formula, symmetry, system, theory, remark, result
fluorite-type PtSn2, "Fm-3m, cubic", -, PET-OMat-S (machine-learned potential), -, lowest optical phonon at the zone centre (negative if imaginary) 113.9 cm⁻¹
Ca5As3H, "P63/mcm, hexagonal", +2% biaxial strain in the (0001) plane, GGA-PBE, -, "hole mass (harmonic mean over directions) 0.210 m_e; energy relative to the unstrained cell 7.203 meV/atom; mean in-plane stress, positive in tension 2.468 GPa"
InGa2AlO6, R3, -1.5% uniaxial strain along [1-100], MACE-MPA-0 (machine-learned potential), -, volume 10 Å³ per atom
SrAu5, "P6/mmm, hexagonal", -1.5% uniaxial strain along [0001], DFT-LDA, -, "density of states within about 0.2 eV of the Fermi level 0.350 states/eV per atom; uniaxial stress, positive in tension -2.249 GPa"
Ni6Sn2BiSb, "Pmm2, orthorhombic", -, SCAN, -, density of states within about 0.2 eV of the Fermi level 0.502 states/eV per atom
half-Heusler ZrCoBi, -, -, DFT-LDA, -, hole mass (harmonic mean over directions) 1.209 m_e
orthorhombic BaCl2, -, -, r2SCAN meta-GGA, without LO-TO splitting, top optical phonon 204 cm⁻¹
Al2TaNbSe8, C2/m, on the lattice of V2TaNbSe8, revPBE, -, density of states within about 0.4 eV of the Fermi level 0.280 states/eV per atom
PbBi2HfO6, "Pmm2, orthorhombic", -, HSE06 hybrid DFT, -, calculated band gap 2.0 eV
KClF2, "R-3m, rhombohedral", -, PET-MAD-S 1.6 (machine-learned potential), -, shear modulus (Hill average) 8.45 GPa; Young's modulus (Hill average) 23.01 GPa; elastic constant C11 30.14 GPa; elastic constant C12 23.14 GPa; elastic constant C13 20.31 GPa; elastic constant C33 77.03 GPa
Mg3CdZn4O8, "Pm, monoclinic", -, SevenNet-l3i5 (machine-learned potential), -, energy of formation -1.8 eV per atom
InGa7Se7S, "P3m1, trigonal", +1.5% shear strain between [1-100] and [0001], r2SCAN+D3(BJ), -, mean electron mass 0.16 electron masses